Calculated properties

| compound | space group | method | spectral reflectance R(λ) at 450 nm [%] | spectral reflectance R(λ) at 550 nm [%] | spectral reflectance R(λ) at 633 nm [%] | spectral reflectance R(λ) at 650 nm [%] |
|---|---|---|---|---|---|---|
| Cu3La3Zn8 | Immm, #71 | r²SCAN | 62 | 63 | 64 | 65 |
| MgPd4Zn2Zr | P4/mmm, #123 | r²SCAN | 46 | 41 | 47 | 49 |
| Ag3AuSr2 | Fmmm, #69 | r²SCAN | 59 | 59 | 57 | 56 |
| Cu13Ge3MoS16 | P-43n | r²SCAN | 25 | 35 | 33 | 33 |